DFT results

1. a-Al2O3/a-InGaZnO4 stack, Al atom (bonded to 4 O at 1.74 to 1.81 Å; 3.0 Å from the defect's centre; 1.3 Å into the amorphous Al2O3 from the interface) at an O vacancy (charge +2; 2.0 Å into the amorphous Al2O3 from the interface) in a stack: PBEsol ΔSCF on HSE06 geometries (remark: atoms' shifts narrowly missed their lab check; one small model of the interface; includes a wider rearrangement of the stack; the frozen core made Al's shifts 12% off in test molecules) final-state relaxation component of the aluminum 2p photoemission shift from the average line inside the amorphous Al2O3 before the defect is introduced -0.05 eV